ErAl (Pbcm): calculated and measured properties

Density. Calculations give 7.13 g/cm³ with DFT-r2SCAN. Measurements give 7.082 g/cm³ (X-ray density).